{"formula": "Na3La2YSe6", "sg": "C2/m", "xc": "HSE06", "computed band gap [eV]": 2.77}
{"formula": "V5B2P", "sg": "I4/mcm", "xc": "r2SCAN", "nearest neighbours (B–B) [Å]": 1.86, "nearest neighbours (V–B) [Å]": 2.22, "nearest neighbours (V–P) [Å]": 2.42}
{"formula": "Cs3Pm2YS6", "sg": "C2/m", "xc": "HSE06", "remark": "4f levels left out", "computed band gap [eV]": 3.01}
{"formula": "NiAuZn2", "sg": "P4/mmm", "xc": "r2SCAN", "interband ε2 (3 eV)": 14, "interband ε2 (5 eV)": 6.9}
{"formula": "Ni7Sn2SiP2", "sg": "I4/mmm", "xc": "r2SCAN", "resistivity times mean free path along worst axis [×10⁻¹⁶ Ω m²]": 76.4}
{"formula": "Tl2BiF5", "sg": "Immm", "xc": "HSE06", "computed band gap [eV]": 4.68}
{"formula": "YSn2", "sg": "Cmmm", "xc": "r2SCAN", "volume [Å³ per atom]": 26.4}
{"formula": "LaYFe2Si2", "sg": "P4mm", "xc": "r2SCAN", "largest spin moment within a sphere [μB]": 2.34, "best other order less best altermagnet [meV per magnetic atom]": -72}
{"formula": "ErV2Al20", "sg": "Fd-3m", "xc": "r2SCAN", "remark": "metallic, and in good metals electrons carry most of the heat", "bulk over shear modulus": 1.57, "longitudinal sound speed [km/s]": 7.23, "transverse sound speed [km/s]": 4.24, "mean sound speed [km/s]": 4.70, "Debye temperature [K]": 554, "minimum lattice thermal conductivity [W/(m K)]": 1.4}
{"formula": "KCd2Zn2P3", "sg": "R-3m", "xc": "r2SCAN", "electrons per atom (filled shells, K 3p)": 6.0, "band centre from the Fermi level (filled shells, K 3p) [eV]": -14.50, "electrons per atom (filled shells, Cd 4d)": 10, "band centre from the Fermi level (filled shells, Cd 4d) [eV]": -8.83, "electrons per atom (filled shells, Zn 3d)": 10, "band centre from the Fermi level (filled shells, Zn 3d) [eV]": -7.63}
{"formula": "Ag3PuI2F6", "sg": "C2/m", "xc": "r2SCAN+U", "other spins edge below the valence band top [eV]": 0.02, "other spins edge above the conduction band bottom [eV]": 0.45}
{"formula": "AgNb2Te4", "sg": "Pm", "xc": "r2SCAN+rVV10", "formation energy [eV per atom]": -0.45}
{"formula": "Ca3Cu2V3O12", "sg": "I41/acd", "xc": "r2SCAN+U", "net magnetic moment [μB per atom]": 0.05}
{"formula": "Sr4GeAs4", "sg": "P42/nmc", "xc": "r2SCAN+rVV10 shifted to the HSE06 gap", "refractive index at long wavelengths": 2.97, "electronic permittivity": 8.83, "refractive index at 589 nm": 3.45, "birefringence at long wavelengths": 0.048, "birefringence at 589 nm": 0.014, "onset of direct absorption at 1 per μm [eV]": 1.30}
{"formula": "BaIr4Sn6", "sg": "I-42m", "case": "193Ir Mössbauer spectrum", "xc": "r2SCAN", "isomer shift against Ir metal (Ir) [mm/s]": -0.81}
{"formula": "Nb2AuAl", "sg": "P4/mmm", "xc": "r2SCAN", "mean Bader charge (Nb) [e]": 0.62, "mean Bader charge (Au) [e]": -2.04, "mean Bader charge (Al) [e]": 0.80}